{"formula": "amorphous InGaZnO4", "case": "In atom (bonded to 4 O and 1 H; to 4 O without the defect; 1.81 Å from the defect) at an O vacancy holding one H (charge -1; as H on metal; the missing O was bonded to 3 In and 1 Ga; nearest metals In at 1.6 Å, In at 1.8 Å, In at 2.2 Å, Zn at 3.5 Å and Ga at 3.6 Å)", "xc": "r²SCAN", "remark": "not checked against measurements; a learned potential made the glass; metals trap two of the electrons, and in HSE06 such forms are almost never as stable as charge +1; without the cell's charged background, about 0.2 eV higher per unit of positive charge; with the core hole its sign may differ", "initial-state In 1s core-level shift (CLS) from the mean In binding energy in the defect-free film [eV]": -0.13, "In 1s BE shift (initial state only, same atom, defective minus pristine) [eV]": -0.01}
{"formula": "amorphous In-Ga-Zn oxide (In:Ga:Zn = 2:1:2)", "case": "In atom (bonded to 5 O; to 6 O without the defect; 2.37 Å from the defect) at an O vacancy holding one H (charge +1; as H on metal; the missing O was bonded to 3 In and 1 Ga; nearest metals Ga at 1.8 Å, In at 2.4 Å, In at 2.5 Å, In at 2.5 Å and Ga at 3.6 Å)", "xc": "r²SCAN", "remark": "not checked against measurements; a learned potential made the glass; without the cell's charged background, about 0.2 eV higher per unit of positive charge; with the core hole its sign may differ", "initial-state In 1s core-level shift (CLS) from the mean In binding energy in the defect-free film [eV]": -0.05, "In 1s BE shift (initial state only, same atom, defective minus pristine) [eV]": 0.34}